Q: What does PBE+U give for CaLaCo3O7 [#4]?
A: The ΔE_f is -2.17 eV/atom.

Q: What does PBEsol give for Al2InGaO6 [#146] (on the lattice of Sc2InGaO6)?
A: The static dielectric constant κ is 23.3.

Task: estimate the MACE-MPA-0 (machine-learned potential) result for Ru3IrO8 [Cmmm].
Answer: bulk modulus K 241 GPa

Q: What does r²SCAN give for BaPbO3 [Imma] (-1.5% uniaxial strain along [100], other dimensions held) (remark: doubtful: the gap is so narrow that the bands may be inverted)?
A: The direction-averaged hole mass m_h (harmonic mean) is 0.632 m_0.

Task: estimate the GFN1-xTB (tight binding) result for SnPbGe2Si16 [#6] (+1.5% biaxial strain in the (001) plane).
Answer: computed electronic band gap 0.00 eV

Q: What does MACE-MPA-0 (machine-learned potential) give for TaVWC3 [#44] (remark: without LO-TO splitting)?
A: The highest optical phonon frequency at Γ is 631 1/cm.

Q: What does HSE06@PBE give for In2GaAlO6 [#8] (-3.6% biaxial strain in the (100) plane, other dimensions held)?
A: The computed minimum direct energy gap is 3.733 eV.

Q: What does PBE give for CaZrPd4Bi2 [#166] (+1% biaxial strain in the (0001) plane)?
A: The DOS within ~0.2 eV of E_F is 0.266 states/eV per atom.